BP [F-43m] (in tension along [100], other stresses relaxed) was studied in PBEsol (remark: past the first instability in r2SCAN), where its true tensile stress at 30% strain equals 68.9 GPa, its true tensile stress at 32.5% strain equals 69.9 GPa, its true tensile stress at 35% strain equals 70.0 GPa, its true tensile stress at 37.5% strain equals 68.7 GPa and its true tensile stress at 40% strain equals 66.6 GPa.
CoFe [Pm-3m] (in tension along [110], other stresses relaxed) was studied in r2SCAN, where its true tensile stress at 1% strain equals 3.21 GPa, its true tensile stress at 2.5% strain equals 7.77 GPa, its true tensile stress at 5% strain equals 14.8 GPa, its true tensile stress at 7.5% strain equals 21.1 GPa, its true tensile stress at 10% strain equals 26.5 GPa and its true tensile stress at 12.5% strain equals 31.1 GPa.
Within RPBE, PdCu [Pm-3m] (under [100] uniaxial tensile stress) (remark: so low a stress is rough, and there may be a later peak; past the first instability in r2SCAN) is found to have a true tensile stress at 8.4% strain of 1.23 GPa, a true tensile stress at 8.8% strain of 1.20 GPa and a true tensile stress at 10% strain of 0.95 GPa.
Within RPBE, Al2Pt [Fm-3m] (fluorite structure, [100] tension at a constant hydrostatic pressure of 4 GPa, other stress components relaxed, stress and strain relative to the hydrostatic state) (remark: past the first instability in r2SCAN) is found to have a true tensile stress at 55% strain of 36.7 GPa, a true tensile stress at 57.5% strain of 36.5 GPa, a true tensile stress at 60% strain of 36.1 GPa and a true tensile stress at 62.5% strain of 35.4 GPa.
HfB2 [P6/mmm] (AlB2 structure, under uniaxial tensile stress along [2-1-10]) was studied in RPBE, where its true tensile stress at 1% strain equals 5.27 GPa, its true tensile stress at 2.5% strain equals 12.6 GPa, its true tensile stress at 5% strain equals 23.4 GPa, its true tensile stress at 7.5% strain equals 32.4 GPa and its true tensile stress at 10% strain equals 39.8 GPa.
Ni2Si [Pnma] (Co2Si structure with b < a < c, under uniaxial tensile stress in the [001] direction) was studied in r2SCAN, where its true tensile stress at 15% strain equals 15.0 GPa, its true tensile stress at 17.5% strain equals 16.0 GPa, its true tensile stress at 18.3% strain equals 16.1 GPa, its true tensile stress at 18.8% strain equals 16.2 GPa and its true tensile stress at 19.1% strain equals 16.0 GPa.
Within r2SCAN, an ordered alloy formed by replacing 1 out of every 16 W atoms with Hf in W [Im-3m] (W15Hf (Pm-3m), neutral cell, [100] uniaxial tension with lateral and shear stresses relaxed) is found to have a true tensile stress at 1% strain of 4.18 GPa, a true tensile stress at 2.5% strain of 9.88 GPa, a true tensile stress at 5% strain of 17.7 GPa, a true tensile stress at 7.5% strain of 23.5 GPa, a true tensile stress at 10% strain of 27.6 GPa and a true tensile stress at 12.5% strain of 30.4 GPa.
Ni3Si [Pm-3m] (L12, pulled along [110], free to relax laterally and in shear) was studied in r2SCAN, where its true tensile stress at 1% strain equals 3.06 GPa and its true tensile stress at 2.5% strain equals 6.98 GPa.